We ran r2SCAN on Sc6SeO12 (R-3) and found that its ρ_calc is 4.32 g cm⁻³, its E_compound − E_competing phases is 2 meV/atom and its cohesive energy of the solid is 6.40 eV per atom.
We ran r²SCAN+rVV10 with HSE06 band edges on Pnma MoO3(100) on F-43m CdTe(110) and found that its valence-band edge of the film above that of the substrate is -3.24 eV and its conduction-band edge of the film above that of the substrate is -1.33 eV.
We ran r²SCAN+rVV10 on a ThSe (100)/Dy2O3 (110) junction and found that its closest atomic contact across the interface is 2.22 angstrom and its interface dipole potential is 1.25 eV.
When SrZrN2 (10-14) contacted by Ir (111) is calculated with r²SCAN+rVV10 with HSE06 band edges (remark: this method failed a lab check: a barrier's change between two metals on one substrate), the Schottky barrier to the conduction band is 0.170 eV and the Schottky barrier to the valence band is 0.977 eV.